clean a-Al2O3 surface, reaction Ru(dmbd)(CO)3 → RuC9H10O3* (in which its C bonds to the surface's O; Ru(dmbd)(CO)3 = tricarbonyl(2,3-dimethylbutadiene)ruthenium), lateral cell area 1.11 nm², under 10 Pa of gas by transition-state theory on HSE06-D3(BJ)//r2SCAN+rVV10 (remark: r2SCAN+rVV10 missed its lab check on sticking probabilities; one patch of a glass that a learned potential made; the product can fall back, so it assumes a further step that takes 1 s) -> base-10 logarithm of the per-site net rate in s⁻¹ at 150 °C, assuming no competing reactions 1.4, base-10 logarithm of the per-site net rate in s⁻¹ at 250 °C, assuming no competing reactions -2.0, base-10 logarithm of the per-site net rate in s⁻¹ at 350 °C, assuming no competing reactions -4.2, base-10 logarithm of the per-site net rate in s⁻¹ at 450 °C, assuming no competing reactions -5.8
clean (111) surface of iridium, reaction MoCl5 → MoCl4* + Cl* at a full inhibitor layer of (dimethylamino)trimethylsilane (bound by SiMe3(NMe2) → SiC5H14N* + ½ H2; 1.9 per nm²), less one molecule per cell,, 1.59 nm² supercell by rev-vdW-DF2//r2SCAN+rVV10 (remark: not checked against measurements) -> saddle-point energy relative to the isolated reactants -3.42 eV, activation energy from the adsorbed state 0.27 eV, ΔE_TS, inhibited minus uninhibited surface, each at its best site -0.12 eV, ΔE, separated reactants → adsorbed products -3.73 eV
hydroxylated (-111) surface of monoclinic ZrO2, with 4.5 bridging OH groups per nm², bis(acetylacetonato)dioxomolybdenum adsorbed, 1.33 nm² supercell by transition-state theory on HSE06-D3(BJ)//r2SCAN+rVV10 (remark: not checked against measurements; includes a rearrangement of the surface) -> E_a(molecular desorption, 250 °C) in the Arrhenius rate law 2.06 eV, log10 of the molecular desorption rate constant in s⁻¹ at 150 °C -3.5, log10 of the molecular desorption rate constant in s⁻¹ at 250 °C 1.2, log10 of the molecular desorption rate constant in s⁻¹ at 350 °C 4.4, log10 of the molecular desorption rate constant in s⁻¹ at 450 °C 6.7
methylated a-SiO2 representing SiOCH, with surface densities of 2.8 nm⁻² for Si-CH3 and 1.4 nm⁻² for OH, reaction C2H3O2* + N2H4 → AcOH + NHNH2* at a full inhibitor layer of acetic acid (bound by AcOH + OH* → C2H3O2* + H2O; 0.7 per nm²), 1.45 nm² supercell by optB88-vdW//r2SCAN+rVV10 (remark: r2SCAN+rVV10 missed its lab check on layers' densities and losses; one patch of a glass that a learned potential made; the slab may have a lower form) -> ΔE, separated reactants → adsorbed products -0.15 eV, net reaction energy with reactants and products at infinite separation 0.41 eV, ΔE_des (gaseous product) 0.56 eV
amorphous HfO2 with 6.7 OH per nm², reaction O-[C6H15Si]* + HfCl4 → O-HfCl3* + [C6H15Si]Cl at a full inhibitor layer of butyl(dimethylamino)dimethylsilane (bound by SiMe2(nBu)(NMe2) + H* → SiC6H15* + C2H7N; 2.5 per nm²), 1.19 nm² cell, gas at 10 Pa by transition-state theory on optB88-vdW//r2SCAN+rVV10 (remark: not checked against measurements; one patch of a glass that a learned potential made; with estimated vibrations) -> log10 of the rate constant from the adsorbed state in s⁻¹ at 250 °C -10.0
clean (111) surface of rhodium, reaction Ru(EtCp)2 → C14H17Ru* + H* (by C-H scission; Ru(EtCp)2 = bis(ethylcyclopentadienyl)ruthenium) at a full inhibitor layer of (dimethylamino)trimethylsilane (bound by SiMe3(NMe2) → SiC5H14N* + ½ H2; 2.0 per nm²), less one molecule per cell,, 0.99 nm² supercell by rev-vdW-DF2//r2SCAN+rVV10 (remark: not checked against measurements; its electronic state is in doubt; r2SCAN+rVV10's magnetism here may be an artefact) -> saddle-point energy relative to the isolated reactants -0.28 eV, ΔE_TS, inhibited minus uninhibited surface, each at its best site 1.15 eV, ΔE, separated reactants → adsorbed products -1.00 eV
clean (111) surface of copper, reaction RuCpEt(CO)2 → Ru(C5H5)Et(CO)* + CO* (RuCpEt(CO)2 = dicarbonyl(cyclopentadienyl)(ethyl)ruthenium) at a full inhibitor layer of butanethiol (bound by BuSH → C4H9S* + ½ H2; 6.1 per nm²), lateral cell area 1.48 nm², under 10 Pa of gas by transition-state theory on optB88-vdW//r2SCAN+rVV10 (remark: not checked against measurements; a surface atom is drawn up, over an unknown barrier; from a constrained structure, not a true saddle; its electronic state is in doubt; the final products' energy is unknown; with estimated vibrations) -> base-10 logarithm of the per-site net rate in s⁻¹ at 150 °C, assuming no competing reactions -38.8, base-10 logarithm of the per-site net rate in s⁻¹ at 250 °C, assuming no competing reactions -31.8, base-10 logarithm of the per-site net rate in s⁻¹ at 350 °C, assuming no competing reactions -26.9
clean (110) surface of tungsten, bis(cyclopentadienyl)dihydridomolybdenum adsorbed on a full inhibitor layer of aniline (bound by aniline → C6H6N* + ½ H2; 2.7 per nm²), less one molecule per cell,, 1.48 nm² supercell by transition-state theory on optB88-vdW//r2SCAN+rVV10 (remark: not checked against measurements; with estimated vibrations) -> E_a(molecular desorption, 250 °C) in the Arrhenius rate law 1.74 eV, log10 of the molecular desorption rate constant in s⁻¹ at 150 °C -2.8, log10 of the molecular desorption rate constant in s⁻¹ at 250 °C 1.2, log10 of the molecular desorption rate constant in s⁻¹ at 350 °C 3.8